We ran HISS on substitutional F at the O site in a-InGaZnO with In:Ga:Zn = 1:3:2 (O site originally coordinated by three Ga at 1.86, 1.87 and 2.19 Å and one In at 2.30 Å) (remark: a learned potential made the glass; not checked against measurements; one site in one model; the ion has left its site, so it's more like an interstitial near a neutral vacancy) and found that its transition level below conduction band (+1/-1) is 0.16 eV.
We ran r²SCAN on substitutional F at the O site in a-InGaZnO with In:Ga:Zn = 3:1:2 (O site originally coordinated by four In atoms at 2.08, 2.16, 2.20 and 2.28 Å) (remark: a learned potential made the glass; not checked against measurements; one site in one model; in a larger cell the conduction band may take its electrons) and found that its transition level below conduction band (+1/-1) is -0.83 eV.
We ran DD-PBE0 on a-In-Ga-Zn-O (In:Ga:Zn = 3:1:1) containing an O_i defect (where the defect of charge 0 is a peroxide species, first O coordinated to Ga at 1.89 Å and In at 2.23 Å, second to Zn at 2.03 Å and In at 2.24 Å) (remark: a learned potential made the glass; not checked against measurements, and a related check on crystals missed; a single hole may be bound too weakly; one site in one model) and found that its transition level below conduction band (0/-1) is 0.14 eV, its transition level below conduction band (-1/-2) is 1.44 eV, its transition level above valence band (0/-1) is 2.94 eV and its transition level above valence band (-1/-2) is 1.64 eV.
We ran r²SCAN on interstitial O in amorphous InGaZnO4 (at a site where it rests at charge 0 as a peroxide ion, with O bonded to Ga at 1.86 Å, and O bonded to Zn at 2.01 Å, In at 2.15 Å) (remark: a learned potential made the glass; not checked against measurements, and a related check on crystals missed; a single hole may be bound too weakly; one site in one model) and found that its transition level below conduction band (0/-1) is 0.55 eV, its transition level below conduction band (-1/-2) is 1.04 eV, its transition level above valence band (0/-1) is 0.90 eV and its transition level above valence band (-1/-2) is 0.41 eV.
We ran DD-PBE0 on substitutional N at the O site in a-InGaZnO with In:Ga:Zn = 2:1:1 (O site originally coordinated by two Zn at 1.99 and 2.02 Å and two In at 2.15 and 2.17 Å) (remark: a learned potential made the glass; not checked against measurements, and a related check on crystals missed; a single hole may be bound too weakly; one site in one model) and found that its transition level below conduction band (+1/0) is 1.85 eV, its transition level below conduction band (0/-1) is 1.34 eV, its transition level above valence band (+1/0) is 1.35 eV and its transition level above valence band (0/-1) is 1.86 eV.
We ran HSE on substitutional F at the O site in a-InGaZnO with In:Ga:Zn = 10:1:1 (averaged over sites) (remark: a learned potential made the glass; not checked against measurements; some sites trap no further electrons; some of its traps are shallow in r2SCAN, and may ionise in a larger cell) and found that its transition level below conduction band (+1/-1) is -1.11 eV.
We ran HSE06 (relaxed in HSE06) on F on O's site in amorphous In-Ga-Zn oxide (In:Ga:Zn = 2:1:2) (at an O site originally bonded to Zn at 1.98 Å, In at 2.08 Å, In at 2.09 Å) (remark: a learned potential made the glass; not checked against measurements; one site in one model) and found that its transition level below conduction band (+1/-1) is -0.77 eV.
We ran DD-PBE0 on oxygen interstitial defect in a-In-Zn-O, In/Zn = 1/1 (at a site where it rests at charge 0 as a peroxide ion, with O bonded to Zn at 1.97 Å, In at 2.33 Å, In at 2.40 Å, and O bonded to In at 2.17 Å, Zn at 2.35 Å, In at 2.38 Å) (remark: a learned potential made the glass; not checked against measurements, and a related check on crystals missed; one site in one model) and found that its transition level below conduction band (0/-2) is 0.75 eV and its transition level above valence band (0/-2) is 1.86 eV.